We ran r²SCAN on Na₅InO₄ [Pmmn, orthorhombic] and found that its formation energy is -1.56 eV/atom. When Co₂TaSbO₆ [P3̄, trigonal] is calculated with r²SCAN+U+rVV10, the formation energy is -1.97 eV/atom. When CrMnSi2 [P21] is calculated with BEEF-vdW, the formation energy is -0.35 eV/atom. When BaSi₄O₉ [Ama2, orthorhombic] is calculated with r²SCAN, the formation energy is -3.09 eV/atom. When ThMo₆S₈ [R3̄, rhombohedral] is calculated with r²SCAN+rVV10, the formation energy is -1.11 eV/atom. We ran r²SCAN on Pt₃Ag [R3̄m, rhombohedral] and found that its formation energy is -0.01 eV/atom. When SnB4O7 [Cc] is calculated with r²SCAN, the formation energy is -2.34 eV/atom. When TiAl3 (I4/mmm) is measured, the formation enthalpy is -34 kcal/mol. When cubic TiAl₃ is calculated with PBEsol, the formation energy is -0.37 eV/atom. When W₃Ge [Cmcm, orthorhombic] is calculated with r²SCAN, the formation energy is 0.19 eV/atom. We ran HSE06+D3 on AlGeSe [P3̄m1, trigonal] and found that its formation energy is -0.54 eV/atom. When YbFe₂Ge₂ [I4/mmm, tetragonal] is calculated with r²SCAN, the formation energy is -0.37 eV/atom. When K₁₅In₇Ir₈O₃₀ [Cm, monoclinic] is calculated with r²SCAN, the formation energy is -1.41 eV/atom. We ran r²SCAN+rVV10 on Ba₂₀OTe₁₉ [P1̄, triclinic] and found that its formation energy is -2.11 eV/atom. When Pt₄Cu [P3̄m1, trigonal] is calculated with r²SCAN, the formation energy is -0.05 eV/atom. When Zr15WN16 [P-3m1] is calculated with r²SCAN, the formation energy is -1.81 eV/atom. We ran PBEsol on Ta₂PtC₂ [I4/mmm, tetragonal] and found that its formation energy is -0.56 eV/atom.